First-principles data

atomic H on H-precovered Rh(111) (9.9 H/nm²), lateral cell area: 1.01 nm² | rev-vdW-DF2 | shortest bond from adsorbate H to surface Rh 1.83 Å
atomic H adsorbed on Si-terminated MnP-type RhSi(011) (axes b < a < c) precovered with 8.8 Cl per nm², lateral cell area: 1.58 nm² | rev-vdW-DF2 | shortest bond from adsorbate H to surface Rh 1.60 Å